Calculated properties

PBEsol ΔSCF on HSE06 geometries gives a Si atom (bonded to 4 O at 1.61 to 1.63 Å; 2.3 Å from the defect's centre; 4.2 Å into the amorphous SiO2 from the interface) at an O vacancy (charge +2; 6.2 Å into the amorphous SiO2 from the interface) in a stack of monoclinic HfO2(001) on amorphous SiO2 (remark: atoms' shifts narrowly missed their lab check; one small model of the interface; includes a wider rearrangement of the stack; not converged with the cell's size; the frozen core made Si's shifts 12% too large in test molecules) a defect-induced shift in the Si 2p binding energy of the same atom of 0.54 eV, an initial-state contribution to the Si 2p core-level shift relative to the same atom without the defect of 0.61 eV and a final-state component of the Si 2p CLS vs. the same atom in the defect-free cell of -0.07 eV.
LAK ΔSCF on r2SCAN geometries predicts that a Zn atom (neighbours O at 1.95, 2.13, 2.26, 2.28, 2.32 and 2.39 Å; nearest metal Ga at 3.11 Å) in amorphous gallium zinc oxide with an atomic Ga:Zn ratio of 5:1 (defect-free, quenched sample 5) (remark: not checked against measurements; a learned potential made the glass) has a ΔBE(Zn 2p) relative to the Zn mean in the defect-free film of 0.16 eV.
TASK gives interstitial H near the interface of amorphous SiO2 on monolayer MoS2 (0.4 Å into the monolayer MoS2 from interface 2, bonded to 1 O at charge +1, bonded to 1 S at charge -1) (remark: one site in one model; shallow levels aren't counted; its depth differs with its charge) a stable charge state with the Fermi level at the VBM of monolayer MoS2 of 1 e and a lowest-energy charge state when the Fermi level is at the conduction band edge of the MoS2 monolayer of -1 e.
r2SCAN predicts that a Cd_Ge center in argutite (GeO2) (in its lowest form at each charge) (remark: the supercell may bias an open shell's anisotropy; not checked against measurements) has a strain derivative of the defect formation energy, dE_f/dε, for biaxial tension in the (001) plane, q = -1, E_F at the VBM of -263 meV/% and a first derivative of the defect formation energy with respect to tensile strain, [100] uniaxial stress, q = -1, Fermi level pinned at the top of the valence band of -70 meV/%.
harmonic transition-state theory on rev-vdW-DF2 predicts that HCOOH(ad) → HCOO(ad) + H(ad) on Cp/Ir(111) (Cp precoverage 1.9 × 10¹⁴ cm⁻²) (1.61 nm² cell) (remark: this method missed its lab check on clean surfaces' barriers; the layer has a lower arrangement that the search missed; any barrier to entering the layer is left out) has a log₁₀ of the reaction probability per gas-surface collision at 300 °C, without blocking by the layer of 0.0.
DD-r2SCAN gives Ni on Zn's site in ZnTe (F-43m) (in its lowest form at each charge) (remark: not checked against measurements) a (-1/0) CTL above the VBM of 1.26 eV, a pressure coefficient of ε(0/-1) − E_V of -32 meV/GPa and a pressure dependence of the (0/-1) level depth below E_C, d(E_C − E_T)/dP of 138 meV/GPa.
r2SCAN predicts that an O atom (bonded to 1 Ga and 3 Zn; 3.94 Å from the defect) at interstitial H (charge -1; as a hydroxyl; nearest metals Zn at 2.3 Å, Zn at 2.3 Å, Ga at 2.4 Å, Zn at 2.4 Å and Zn at 2.6 Å) in amorphous gallium zinc oxide with an atomic Ga:Zn ratio of 1:5 (remark: such values missed their lab check; a learned potential made the glass; it may ionize in a larger cell; metals trap two of the electrons, and in HSE06 such forms are almost never as stable as charge +1) has an oxygen-17 quadrupolar coupling C_Q of -2.73 MHz and an EFG asymmetry parameter η of 0.07.
r2SCAN with half a core hole gives an O atom (neighbours Ga at 1.96 Å (which has 5 O), Ga at 2.02 Å (5 O), In at 2.14 Å (5 O), Ga at 2.24 Å (6 O)) in amorphous In-Ga oxide (In:Ga = 1:2) (defect-free, quenched sample 1, 1 eV broadening, energy scale calibrated to ZnO's measured peak) (remark: such values missed their lab check; a learned potential made the glass) a leading-edge position of the O K-edge XAS at σ_abs = 0.25 Mb of 532.39 eV, an O K-edge XAS centroid (528–548 eV) of 538.79 eV, an E_peak (O K-edge XAS, peak 1 of 3) of 534.9 eV, an O K-edge absorption peak energy (2nd of 3 peaks) of 539.8 eV and an energy of the 3rd of 3 peaks in the O K-edge XAS spectrum of 543.7 eV.
ωB97M-V/SMD//B3LYP-D4 predicts that the hydrolysis TS of the Ta-O bond in the Ta2O5 cluster model TaO(OH)2-OTaO(OH)2, solvated in water (4 further explicit waters, in pure water, hydrolysis; at this point: Ta-O breaks) has a Wiberg bond order (WBO) of the tantalum–oxygen bond to the leaving group of 0.07, an intrinsic atomic orbital (IAO) charge on the Ta center of 1.93 e and a charge of the departing O atom in the intrinsic atomic orbital basis of -0.82 e.
HSE06 on r2SCAN geometries gives an O atom (bonded to 3 In and 1 Ga at 2.08 to 2.28 Å) in amorphous In-Ga-Zn-O (In:Ga:Zn = 3:1:1) (defect-free, quenched sample 5) (remark: such values missed their lab check; a learned potential made the glass) an oxygen-17 quadrupolar coupling C_Q of 2.12 MHz.
LDA gives tetragonal HfO2:Ca,W (P42/nmc, 6.25% Ca and 6.25% W relative to all cations) (stress-free, one quasi-random Hf28Ca2W2O64 cell) (remark: not checked against measurements; the tetragonal cell is distorted, and is tetragonal only on average) an average ion-clamped dielectric constant ε_∞ of 5.25.
optB88-vdW//rev-vdW-DF2 gives SiF4 surface species on a Mo5Si3(110) slab with silicon termination (remark: the same calculation in rev-vdW-DF2 missed its lab check) an E_ad (negative = bound) of -0.30 eV and a formation energy referenced to gas-phase HF, SiH4 and H2 of -5.66 eV.
CCSD(T)//ωB97X-D3(BJ) gives the Br-loss channel forming NbBr4⁻ in DEA to gaseous NbBr5 (remark: not checked against measurements; a large triples correction) a thermochemical onset at 0 K of -0.63 eV.
RPBE on r2SCAN+rVV10 geometries gives a shorted capacitor of wurtzite Al0.75Y0.25N (0001) between N-ended ZrN(111) electrodes (8 cation planes thick, ordered alloy with zigzag chains of the rarer cation, rock-salt ZrN strained to fit the film, single domain) (remark: not checked against measurements; an electrode reconstructed; an interface reacted) an E_z in the film (+z along the out-of-plane polarization) of -4.2 MV/cm.
HSE06 at r2SCAN's lattice gives the Al_La-Y_La complex in A-type La2O3 (charge 0, C1 but nearly Cs symmetry, local vibrational mode: the 3rd highest of 4) (remark: its lab check passed, but had no case like this) a ν_harm of 653 cm-1.
LAK with a full core hole on r2SCAN geometries predicts that an O atom (neighbours In at 2.11 Å (which has 5 O), In at 2.14 Å (5 O), In at 2.20 Å (5 O); 3.22 Å from the defect) at an O vacancy (charge +2; the missing O was bonded to 3 In; nearest metals In at 2.3 Å, In at 2.5 Å, In at 3.0 Å, In at 3.6 Å and In at 3.7 Å) in amorphous indium zinc oxide with an atomic In:Zn ratio of 5:1 (1 eV broadening, energy scale calibrated to ZnO's measured peak) (remark: such values missed their lab check; a learned potential made the glass; includes a lasting rearrangement of the glass) has a leading-edge position of the O K-edge XAS at σ_abs = 0.25 Mb of 530.76 eV, an O K-edge XAS centroid (528–548 eV) of 538.00 eV, an E_peak (O K-edge XAS, peak 1 of 6) of 531.9 eV, an O K-edge absorption peak energy (2nd of 6 peaks) of 533.5 eV, an energy of the 3rd of 6 peaks in the O K-edge XAS spectrum of 535.4 eV and an O K-edge XANES peak energy (peak 4 of 6) of 537.2 eV.